compound; symmetry; method; theoretical Eg [eV]
ordered Zr₀.₅Ti₀.₅CoNi₆; I4/mmm, no. 139; r2SCAN meta-GGA; 0.00